Calculated properties

Within HSE06 on r2SCAN geometries, AlP (F-43m) with O on 3.12% of the P sites (7.6×10²⁰ cm⁻³) (periodic array of neutral dopants, at the undoped r2SCAN lattice, site symmetry 3m, no spin-orbit coupling) (remark: not checked against measurements; one dopant per cell can't show mixed charge states) is found to have a number of mobile carriers per dopant in the bands of the host of 0.00.
Sn-doped AlN (P63mc, 2.78% of Al sites substituted, 1.3×10²¹ cm⁻³) (periodic array of neutral dopants, at the undoped r2SCAN lattice, no spin-orbit coupling) was studied in r2SCAN meta-GGA (remark: not checked against measurements; one dopant per cell can't show mixed charge states), where its number of mobile carriers per dopant in the bands of the host equals 0.00.
Within HSE06 on r2SCAN geometries, O-doped SiGe (F-43m, 6.25% of Ge sites substituted, 1.5×10²¹ cm⁻³) (ordered alloy, periodic array of neutral dopants, at the undoped r2SCAN lattice, site symmetry mm2, no spin-orbit coupling) (remark: not checked against measurements; the host is distorted throughout the cell; one dopant per cell can't show mixed charge states) is found to have a number of mobile carriers per dopant in the bands of the host of 0.00.
crystalline InGaZnO₄ (R3m) at a substitutional Se doping level of 1.4×10²¹/cm³ (Ga-site fraction 11.1%) (crystal with Ga and Zn in separate layers, periodic array of neutral dopants, at the undoped r2SCAN lattice, site symmetry m, no spin-orbit coupling) was studied in TASK on r2SCAN geometries (remark: not checked against measurements; another form is close in energy, and other methods may prefer it; one dopant per cell can't show mixed charge states), where its number of mobile carriers per dopant in the bands of the host equals 0.00.
Within r2SCAN meta-GGA, Zn2SnO4 (P4122) with Hf on 6.25% of the Sn sites (7.7×10²⁰ cm⁻³) (periodic array of neutral dopants, at the undoped r2SCAN lattice, no spin-orbit coupling) (remark: not checked against measurements) is found to have a number of mobile carriers per dopant in the bands of the host of 0.00.